crystal & symmetry & case & theory & B_0 [GPa] & expt. \\
\hline
Nb2P3 & No. 187 & - & MACE-MPA-0 (machine-learned potential) & 159 & - \\
Sn7Pb & No. 215 & - & GGA-PBEsol & 40 & - \\
Na2YAsO4 & No. 10 & - & vdW-DF2 & 83 & - \\
V3Te & Pm-3m & - & GGA-PBEsol & 184 & - \\
BaTeF6 & Fm-3m & - & GGA-PBEsol & 42 & - \\
calcite-type CdCO3 & - & at 3 GPa & r²SCAN & 121 & CdCO3 (R-3c) at ambient pressure: bulk modulus = 97 GPa \\
Ti3Ta2NbCu3Ru3 & No. 35 & - & PET-OMat-S (machine-learned potential) & 185 & - \\
BaSrTa4O12 & No. 10 & - & MACE-MPA-0 (machine-learned potential) & 129 & - \\
ZrSi2C3 & No. 25 & - & PET-MAD-S 1.6 (machine-learned potential) & 179 & - \\
K2ScSbTeS3 & No. 6 & - & GGA-PBEsol & 39 & - \\
SrMgGa2 & R3m & - & GGA-PBEsol & 36 & - \\
NiCoAl & No. 63 & - & r²SCAN & 180 & - \\
Ba2Sb3AsBi2 & P1 & - & PET-OMat-S (machine-learned potential) & 25 & - \\
BaSr3CaO5 & No. 8 & - & GGA-PBEsol & 91 & - \\
Cd3Mg2SSe4 & No. 160 & - & SevenNet-l3i5 (machine-learned potential) & 46 & - \\
RbCs2TeH & No. 123 & - & GGA-PBEsol & 13 & - \\
K2Li4BiAs & Pmm2 & - & PET-OMat-S (machine-learned potential) & 17 & - \\
KNa2AuSe2 & No. 58 & - & r²SCAN & 22 & - \\
Rb2NaKH4 & No. 65 & - & revPBE0 & 11 & - \\
SnGe2Si3N8 & R-3m & - & PET-OMat-S+D3(BJ) (machine-learned potential) & 236 & - \\
Na3LiCl3Br & No. 123 & - & MACE-MPA-0+D3(BJ) (machine-learned potential) & 26 & - \\
Pb3Zn2Se5 & C2/m & - & GGA-PBEsol & 19 & - \\
CaZnSn & No. 216 & - & PET-MAD-S 1.6 (machine-learned potential) & 46 & - \\
FrGaS2 & No. 15 & - & PET-MAD-S 1.6+D3(BJ) (machine-learned potential) & 19 & - \\